Computed values

[BEEF-vdW] monoclinic GdY₃O₄F₄ (No. 8) (remark: doubtful: it includes the strain energy of another functional's geometry): energy of mixing from GdOF and YOF in the R-3m structure = 1.569 meV/atom